Calculated properties

## Cr3Si-type Ti$_3$Pt, Ta-for-Ti substitution (Ta$_{\mathrm{Ti}}$), site fraction 1/24
optPBE-vdW results
remark: doubtful: it includes the strain energy of another functional's geometry
substitution energy: 0.20 eV

## cubic MgIrPtZn (space group F$\bar{4}$3m), Pd-for-Pt substitution (Pd$_{\mathrm{Pt}}$), site fraction 1/8
r2SCAN results
substitution energy: 0.24 eV

## ZnTe (space group F-43m), Be substituting for Zn, 1 in 16
r²SCAN+D3(BJ) results
substitution energy: 0.27 eV

## Pt3In2 (space group P63/mmc), Sb substituting for In (site 3 of 3), 1 in 16
PBEsol results
substitution energy: 0.53 eV

## monoclinic HfGe$_2$SiO$_8$ (space group Pm), Ag-for-Si substitution (Ag$_{\mathrm{Si}}$), site fraction 1/4
PBEsol results
substitution energy: 8.91 eV

## PbSe2 (space group I4/mcm), Bi substituting for Se, 1 in 16
OFR2 results
remark: doubtful: it includes the strain energy of another functional's geometry
substitution energy: 1.05 eV

## 2H-WS2 (space group P63/mmc), Si substituting for S, 1 in 16
LDA results
remark: doubtful: it includes the strain energy of another functional's geometry
substitution energy: 3.97 eV

## orthorhombic Ti$_5$GeSi$_2$ (space group Fmmm), Sn-for-Si substitution (Sn$_{\mathrm{Si}}$), site fraction 1/8
WC results
remark: doubtful: it includes the strain energy of another functional's geometry
substitution energy: 1.97 eV

## cubic Mn$_2$CoAl (space group F$\bar{4}$3m), Ga-for-Mn substitution (Ga$_{\mathrm{Mn}}$) (next to 4 Co and 4 Mn), site fraction 1/16
r2SCAN results
substitution energy: -0.32 eV

## triclinic MnSb$_2$S$_4$ (space group P$\bar{1}$), Cl-for-S substitution (Cl$_{\mathrm{S}}$) (site 2 of 4), site fraction 1/16
rVV10 results
remark: not the ground state
substitution energy: 0.06 eV

## monoclinic LaZrTaN$_3$ (space group P2$_1$/m), C-for-N substitution (C$_{\mathrm{N}}$) (4-fold site), site fraction 1/12
r²SCAN+SOC results
remark: doubtful: it includes the strain energy of another functional's geometry
substitution energy: 2.24 eV

## monoclinic Ta$_2$Nb$_4$As$_3$P$_3$ (space group C2), Ge-for-P substitution (Ge$_{\mathrm{P}}$) (next to 3 Nb and 3 Ta), site fraction 1/9
r²SCAN+D3(BJ)-ATM results
substitution energy: 1.81 eV

## Sn3Si5Ge8 (space group I-4), In substituting for Si (site 2 of 3), 1 in 10
MACE-MPA-0 (machine-learned potential) results
substitution energy: 0.25 eV

## trigonal AuSb$_4$Te$_7$ (space group P$\bar{3}$m1), Sn-for-Sb substitution (Sn$_{\mathrm{Sb}}$) (site 2 of 2), site fraction 1/12
HSE06+D3(BJ) results
substitution energy: -0.31 eV

## rhombohedral Sc$_2$C$_3$N$_6$ (space group R$\bar{3}$c), Ge-for-C substitution (Ge$_{\mathrm{C}}$), site fraction 1/12
BEEF-vdW results
remark: doubtful: it includes the strain energy of another functional's geometry
substitution energy: 2.95 eV

## orthorhombic copper metagermanate, Ag-for-Ge substitution (Ag$_{\mathrm{Ge}}$), site fraction 1/8
HSE06+D3(BJ) results
remark: not the ground state; doubtful: it includes the strain energy of another functional's geometry
substitution energy: 9.15 eV

## hexagonal Nb$_3$S$_4$ (space group P6$_3$/m), Al-for-Nb substitution (Al$_{\mathrm{Nb}}$), site fraction 1/12
r²SCAN+rVV10 results
substitution energy: 1.21 eV

## tetragonal V$_8$Rh (space group I4/mmm), Fe-for-vanadium substitution (Fe$_{\mathrm{V}}$) (next to 8 V), site fraction 1/24
SevenNet-l3i5 (machine-learned potential) results
substitution energy: -0.51 eV

## MoN (space group P3m1), Ge substituting for Mo, 1 in 18
HSE06 results
substitution energy: 2.29 eV

## tetragonal ordered Ga$_{0.8}$Al$_{0.2}$Sb (space group I$\bar{4}$m2), Se-for-Sb substitution (Se$_{\mathrm{Sb}}$) (site 1 of 3), site fraction 1/15
LDA results
remark: doubtful: it includes the strain energy of another functional's geometry
substitution energy: -0.05 eV

## tetragonal Ru$_2$RhAl$_3$ (space group P4/mmm), Mn-for-Rh substitution (Mn$_{\mathrm{Rh}}$), site fraction 1/4
r²SCAN+rVV10 results
substitution energy: 1.40 eV

## L12 Au$_3$Cu, Nb-for-Cu substitution (Nb$_{\mathrm{Cu}}$), site fraction 1/8
PBEsol results
substitution energy: 0.59 eV

## triclinic NbReS$_4$ (space group P$\bar{1}$), Bi-for-Nb substitution (Bi$_{\mathrm{Nb}}$), site fraction 1/6
r²SCAN+D3(BJ) results
substitution energy: 4.29 eV

## monoclinic BaSr$_2$Zn (space group C2/m), In-for-Zn substitution (In$_{\mathrm{Zn}}$), site fraction 1/8
r2SCAN results
substitution energy: -0.80 eV